Computed values

crystal	case	functional	remark	result
amorphous InGaZnO4	O atom (bonded to 2 Ga and 1 Zn; 3.51 Å from the defect) at an O vacancy holding two H (charge +2; as one H on metal and a hydroxyl; the missing O was bonded to 2 Ga and 1 Zn; nearest metals Ga at 1.8 Å, Ga at 1.9 Å, Zn at 2.5 Å, Zn at 3.9 Å and Ga at 3.9 Å)	LAK on r2SCAN geometries	such values missed their lab check; a learned potential made the glass	quadrupole coupling C_Q of ¹⁷O 4.58 MHz
α-quartz SiO2	As on the Si site neighboring F in an interstitial position (As(Si)–F(i)), charge -1, spin 1/2, about C1 symmetry, nucleus: Si with 4 O at 1.59 to 1.63 Å, 3.04 Å from the atom with the most spin	DD-PBE0 on HSE06 geometries	this charge is never the stable one; the isotropic part lacks core polarization	isotropic ²⁹Si hyperfine coupling a 9.56 MHz; axial ²⁹Si hyperfine coupling b (A∥ = a + 2b) 0.55 MHz